Calculated properties

Calculations on adsorption structure of CF4 on dehydrated a-SiO2 bearing 1.4 free OH nm⁻² and strained, surface-exposed silicon atoms (molecular adsorption, coverage 0.69 nm⁻²) with HSE06-D3//r2SCAN+rVV10 (remark: the same calculation in r2SCAN+rVV10 missed its lab check; one small patch, and a learned potential made the glass; the surface is metastable, as it has a lower form) yield an adsorption energy (negative if bound) of -0.23 eV.

With GGA-PBEsol, we obtain for Hf0.75Zr0.25O2 (monoclinic, P21/c) (zero stress, one Hf24Zr8O64 special quasirandom structure (SQS)) a mean static permittivity (at fixed strain) of 18.8, a lowest principal static permittivity (at fixed strain) of 15.4, a middle principal static permittivity (at fixed strain) of 19.4 and a highest principal static permittivity (at fixed strain) of 21.6.